Simulation summary

According to r2SCAN meta-GGA, Ir4 Mg3 Sn1 (Pmmm, #47) has a bare Drude plasma energy of 6.25 eV, a minimum unscreened plasma energy over polarizations of 5.94 eV, a lowest plasmon excitation energy of 18.80 eV, a −ε′/ε″ (633 nm) of 0.05, a solar absorptance at zero transmittance of 38 % and a daylight transmittance of a 10 nm film of 27 %. At the r2SCAN+U level, Ba2 Cl1 Cr1 O3 (P4/nmm, #129) shows a ΔE to next VB (same spin) of 0.04 eV.